compound	symmetry	system	functional	remark	result
Sr3Cr2MoO9	P-3m1	(10-11) surface, ending in half a plane of SrO over CrO2, SrO and MoO2, from the bulk band edges	hybrid DFT (HSE06)	-	CBM depth below vacuum 3.0 eV
Ba2ZnBi2	Ibam	Bi antisite on the Zn site (Bi_{Zn})	r2SCAN+rVV10 with HSE06 band edges	-	(-/+) transition level above the valence band 0.23 eV; (-/+) transition level below the conduction band 0.32 eV
Y7In3N2	Cmmm	(110) face, Y-terminated, with YN, Y and YN beneath	DFT (r2SCAN)	-	workfunction 3.0 eV
anosovite-type Ta3N5	-	-	r2SCAN with HSE06 band edges	-	p-type pinning level above the valence band edge 1.38 eV; n-type pinning energy below the conduction band minimum -0.60 eV
ZnBe2S3	Fdd2	H at an interstitial site (H_{i}), under the most favorable growth conditions for the defect	r2SCAN with HSE06 band edges	-	formation energy with the Fermi level at midgap 2.47 eV
CaY2S4	Pnma	interstitial Ca, in the growth that favours it most	r2SCAN with HSE06 band edges	further charges may be stable	formation energy with the Fermi level at midgap 1.26 eV
Zn0.75Mn0.25V2O4	I41/a	random alloy	r2SCAN+U	-	formation energy per atom -2.4 eV atom⁻¹
KErO2	R-3m	K vacancy (V_{K})	r2SCAN with HSE06 band edges	further charges may be stable	number of unpaired spins in charge state 0 1; number of unpaired spins in charge state -1 0.00
tetragonal SnO	-	migration of the vanadium interstitial, doubly positive, unpaired electrons: 3	DFT (r2SCAN)	-	2D migration barrier in the (0 0 1) plane 1.46 eV; three-dimensional diffusion barrier (upper limit) 1.74 eV
alpha-Al2O3	-	Ca-Cu pair (Ca_{Al}–Cu_{i})	DFT (r2SCAN)	-	complex binding energy ((Ca_{Al}-Cu_{i})^{2+} from Ca_{Al}^{0} + Cu_{i}^{2+}, positive means attraction) 1.44 eV; complex binding energy ((Ca_{Al}-Cu_{i})^{+} from Ca_{Al}^{-} + Cu_{i}^{2+}, positive means attraction) 1.02 eV; complex binding energy ((Ca_{Al}-Cu_{i})^{0} from Ca_{Al}^{-} + Cu_{i}^{+}, positive means attraction) 0.72 eV
L-LiTa3O8	-	(10-1) face, O-terminated, with 2 O and O beneath	DFT (r2SCAN)	-	E_SS − E_V (filled surface states) 0.66 eV; direction-averaged surface stress (tensile positive) -1.0 N/m
AgInTeSe	Cc	interstitial H, in the growth that favours it most	r2SCAN+rVV10 with HSE06 band edges	further charges may be stable	formation energy with the Fermi level at midgap 1.44 eV